Simulation summary

Calculations on the gas-phase reaction Si(OMe)3(SH) → Si(OMe)3 + SH with ωB97M-V//PBE0-D3(BJ) (remark: not checked against measurements) yield a bond dissociation energy at 298 K (as an enthalpy) of 415.3 kJ mol⁻¹, a Gibbs free energy of reaction at 298 K and 1 bar of 369 kJ mol⁻¹, a Gibbs free energy of reaction at 500 K and 1 bar of 338 kJ mol⁻¹ and a Gibbs free energy of reaction at 700 K and 1 bar of 307 kJ mol⁻¹.
With r²SCAN, we obtain for a Zn atom (bonded to 4 O; 3.62 Å from the defect) at an O vacancy holding one H (charge +1; as H on metal; the missing O was bonded to 1 In and 4 Zn; nearest metals Zn at 1.8 Å, Zn at 2.2 Å, In at 2.2 Å, Zn at 2.6 Å and Zn at 2.7 Å) in indium zinc oxide (amorphous, 1 In per 5 Zn) (remark: not checked against measurements; a learned potential made the glass; without the cell's charged background, about 0.2 eV higher per unit of positive charge; with the core hole its sign may differ) an initial-state Zn 1s core-level binding energy shift relative to the Zn average in the defect-free film of -0.09 eV and an initial-state chemical shift of the Zn 1s XPS binding energy from the same atom's defect-free value of -0.14 eV.
With RPBE//rev-vdW-DF2, we obtain for WF4 adsorbed on W(110) (remark: the same calculation in rev-vdW-DF2 missed its lab check) an adsorption energy, with more negative values meaning stronger binding of -3.20 eV and an energy of formation from W(s), HF(g) and H2(g) of -2.99 eV.
With r²SCAN+rVV10, we obtain for antipolar Pbca ZrO2 co-doped with 3.12% Gd and 3.12% Ga on the cation sublattice and charge-compensated by 1.56% vacancies on the O sublattice (cell and ions relaxed to zero stress, single Zr30GdGaO63 SQS cell) (remark: not checked against measurements) a pseudocubic short-axis length of 5.042 Å, a length of the middle pseudocubic axis of 5.098 Å and a long-axis lattice parameter of the pseudocubic cell of 5.257 Å.
Calculations on dissociative electron capture by gaseous CF3COOH to form the CF3CO⁻ anion and neutral OH (parent molecule: trifluoroacetic acid) with CCSD(T)//ωB97X-D3(BJ) (remark: not checked against measurements) yield a thermochemical onset at 0 K of 3.07 eV.
Calculations on gaseous B(NCO)3 with PBE0-D3(BJ) yield a R(B-N), central atom-ligand of 1.424 Å, an IAO atomic charge at the B centre of 0.55 e and a q(B) of the central atom from Bader analysis of 2.33 e.
With r²SCAN+rVV10//rev-vdW-DF2, we obtain for the surface reaction *BF → *B + *F on the Mo(110) surface already carrying 23.2 boron atoms per nm² (lateral cell area: 1.12 nm²) (remark: the same calculation in rev-vdW-DF2 missed its lab check on clean surfaces' barriers; the barrier may be too high, as the path starts above the reactants' lowest state) an activation energy from the adsorbed reactant of 1.56 eV, an E_a,rev (from separately adsorbed products) of 1.72 eV and a ΔE_TS relative to the clean surface (gas-phase reference for both) of -0.27 eV.
Calculations on hexagonal MoSe2 (2H, P63/mmc) with 12.5% Re occupancy of the Mo site (2.0×10²¹ Re atoms/cm³) (bulk layered structure, periodically repeated neutral impurities, r2SCAN+rVV10 lattice of the pure host, spin-orbit coupling not included) with TASK on r²SCAN+rVV10 geometries (remark: not checked against measurements) yield a mean energy of the majority-spin Re d level in the conduction band (above the valence band edge) of 1.25 eV, a bottom of the majority-spin Re d level in the conduction band (above the valence band edge) of 0.800 eV, a top of the majority-spin Re d level in the conduction band (above the valence band edge) of 1.50 eV, a filling of the majority-spin Re d level in the conduction band of 42 % and a share on Re of the majority-spin Re d level in the conduction band of 33 %.
Calculations on C at a subsurface interstitial site of Si-terminated C54-TiSi2(111) (axes a < b < c, 1.5 C atoms/nm², most stable site up to 2.15 Å deep) with RPBE on rescaled rev-vdW-DF2 geometries (remark: the same calculation in rev-vdW-DF2 missed its lab check on pure metals; the clean surface is partly reconstructed; a host atom moved far off its site; reference state: a host atom moved far off its site) yield a ΔE relative to on-surface C of 0.87 eV.
Calculations on the L12 Al3Sc(111) / 7 atomic planes of N-terminated rock-salt TiN(111) / L12 Al3Sc(111) junction (bottom layer first, surface-cell ratio 1:4:1, strain ≤ 2.3%, close-packed directions parallel, both leads aligned) with r²SCAN (remark: an idealized interface) yield an interface distance d_int between TiN and the bottom Al3Sc of 1.14 Å, a nearest-neighbor Al-N distance (shortest) across the lower TiN/Al3Sc interface of 1.99 Å, a nearest-neighbor Al-Ti distance (shortest) across the lower TiN/Al3Sc interface of 2.95 Å, a nearest-neighbor Sc-N distance (shortest) across the lower TiN/Al3Sc interface of 2.17 Å and a nearest-neighbor Sc-Ti distance (shortest) across the lower TiN/Al3Sc interface of 3.09 Å.
With r²SCAN, we obtain for Ga incorporated on the Ni sublattice in nickel monosilicide in Pnma (remark: not checked against measurements) a solution energy of Ga relative to bulk Ga and bulk Ni of 2.76 eV.
With PBEsol + Boltzmann transport with a constant mean free path, we obtain for Hf5Ir3 in P6_3/mcm (relaxed using the r2SCAN functional) (remark: the same calculation in r2SCAN missed its lab check; so anisotropic that a polycrystal's value can lie far from the mean) an ordinary Hall effect (OHE) coefficient in a weak a-axis magnetic field at 295 K (negative for electrons) of 0.964 ×10⁻¹⁰ m³/C, an ordinary Hall coefficient R_0 in the low-field limit (T = 295 K, H ∥ c, negative for electrons) of -9.13 ×10⁻¹⁰ m³/C and an orientation-averaged normal Hall coefficient at 295 K (low field, negative for n-type conduction) of -2.40 ×10⁻¹⁰ m³/C.
Calculations on the aqueous cleavage of the Si-Si bond of Si(AsH2)(SiH3)(OH)-SiH3 (a cluster model of silicon with arsenic) by water (direct pathway with no adduct intermediate, in pure water, 3 extra water molecules treated explicitly) with PBE0-D3(BJ)/SMD//B3LYP-D4 (remark: this method missed its lab check; the change with temperature is unreliable) yield a log₁₀(k_TST/s⁻¹) per bond (pure H₂O, 80 °C) of -4.5 and a log₁₀(k_TST/s⁻¹) per bond (pure H₂O, 160 °C) of -2.9.
Calculations on the reaction SnF3(g) + e⁻ → SnF2(g) + F⁻(g) with B2GP-PLYP-D3(BJ)//ωB97X-D3(BJ) (remark: not checked against measurements) yield a thermochemical onset at 0 K of -0.88 eV.
With HISS + one-dimensional multiphonon theory with HSE06 coupling, we obtain for interstitial C in α-Al2O3 in R-3c (net spin 1 μB at charge +1 and 0 μB at charge 0, in a metastable form at charge +1) (remark: one charge is never the lowest (negative U); depends on where the coupling is taken; such values missed their lab check badly, and real capture can be far faster) a σ_p (direct multiphonon, 300 K, q = 0) of 2.6e-24 cm².
Calculations on C36 NbZn2 with rev-vdW-DF2 yield a nearest-neighbor Nb-Nb distance of 2.944 Å, a shortest niobium-zinc distance of 2.916 Å and a nearest-neighbor Zn-Zn distance of 2.423 Å.
Calculations on Si–F bond scission via acid hydrolysis with H3O⁺(aq) in the post-halogen-etch silicon model cluster SiH2(SiH3)–F (plus 3 explicit H2O, etchant conc. 1 M, proceeding associatively) with LC-ωPBE-D3(BJ)/SMD//B3LYP-D4 (remark: this method missed its lab check; the change with temperature is unreliable; probably too high, as the hydronium must stay beside the bond) yield a log10 of the pseudo-first-order Eyring rate constant per bond in s⁻¹ at 80 °C and 1 mol/L etchant of 1.3 and a log10 of the pseudo-first-order Eyring rate constant per bond in s⁻¹ at 160 °C and 1 mol/L etchant of 1.9.
Calculations on (0001)-oriented wurtzite Al0.67Sc0.33N between shorted (111)-oriented platinum electrodes (8 cation planes thick, ordered alloy with zigzag chains of the rarer cation, at -1% biaxial strain, fcc Pt strained to fit the film, abrupt single-domain model) with r²SCAN+rVV10 (remark: the same calculation in HSE06 missed its lab check) yield an n-type SBH (polarization away from the interface) of 2.00 eV, an electron barrier Φ_e at the interface with positive bound polarization charge of 2.36 eV, a hole SBH at the interface on the tail side of the polarization vector of 1.46 eV and a hole barrier height for polarization directed toward the interface of 1.10 eV.
Calculations on the reaction H(g) + H* → H2(g) (abstraction by a radical) at a surface Si atom on H-covered Si(110) (1.25 nm² cell) with HSE06-D3(BJ)//r²SCAN+rVV10 (remark: not checked against measurements) yield a reaction energy from separated reactants to separated products of -1.09 eV, a reaction energy to the adsorbed product state, referenced to the separated reactants, before desorption of -1.15 eV and an energy required to desorb the gaseous product of 0.06 eV.
With one-shot HSE06 on r²SCAN+rVV10 orbitals and geometries, we obtain for a vacuum-separated ZrO2 (100) slab containing 6 cation layers and constructed from the monoclinic structure (space group P21/c) (in-plane lattice constants optimized, areas taken before relaxation, unpassivated) (remark: not checked against measurements; the k-mesh can miss a band edge) an average bulk-based EA of the two surfaces of 3.21 eV.
With r²SCAN, we obtain for an O atom (bonded to 1 In, 1 Ga and 1 Zn; 3.24 Å from the defect) at an O vacancy (charge 0; the missing O was bonded to 3 In and 1 Ga; nearest metals Ga at 1.4 Å, In at 1.8 Å, In at 2.3 Å, In at 2.9 Å and Ga at 3.7 Å) in amorphous indium gallium zinc oxide with an atomic ratio of In:Ga:Zn = 3:2:1 (remark: such values missed their lab check; a learned potential made the glass; the structure isn't a minimum in HSE06) a ¹⁷O C_Q of 4.98 MHz and a η_Q of 0.12.
Calculations on an H atom (of a hydroxyl; nearest O at 0.969 and 2.08 Å; its O has Ga at 1.97 Å (which has 4 O), In at 2.19 Å (6 O)) at interstitial H (charge -1; as a hydroxyl; nearest metals Ga at 2.4 Å, Ga at 2.5 Å, Zn at 2.5 Å, Ga at 2.8 Å and In at 2.8 Å) in melt-quenched amorphous InGaZnO4 (quench rate 3 K/ps) with LAK on r²SCAN geometries (remark: such values missed their lab check, which had only other elements; a learned potential made the glass; the structure isn't a minimum in HSE06; metals trap two of the electrons, and in HSE06 such forms are almost never as stable as charge +1; includes a lasting rearrangement of the glass) yield a nuclear quadrupole coupling constant C_Q of ²H of 0.282 MHz and a η_Q of 0.04.
Calculations on an O atom (bonded to 2 In, 1 Ga and 1 Zn at 1.84 to 2.35 Å) in amorphous indium gallium zinc oxide with an atomic ratio of In:Ga:Zn = 1:1:2 (quenched sample no. 3, free of defects) with LAK on r²SCAN geometries (remark: such values missed their lab check; a learned potential made the glass) yield a ¹⁷O C_Q of -2.56 MHz.
Calculations on Yb-substituted polar orthorhombic HfO2 with Yb on 12.5% of cation sites and 3.12% of the O sites vacant to compensate it (no applied stress, one quasirandom Hf28Yb4O62 supercell, lowest-energy route found for polarity inversion of 32 f.u., path unconstrained) with GGA-PBEsol (remark: not checked against measurements) yield a transition-state energy for polarization switching, relative to the initial polar state of 31.8 meV per formula unit.